Formula & Symmetry & Theory & Shear modulus (Hill average) [GPa] & Young's modulus (Hill average) [GPa] & Elastic constant C11 [GPa] & Elastic constant C12 [GPa] & Elastic constant C13 [GPa] & Elastic constant C33 [GPa] \\
\hline
ZrSi5N8 & I-4 & PET-OMat-S (machine-learned potential) & 78.40 & 210.0 & 277.6 & 230.9 & 171.5 & 270.5 \\